First-principles data

* MoSi₈VW₂ (Pmmm, No. 47): DFT (PBEsol) elastic Debye temperature θD 655.6 K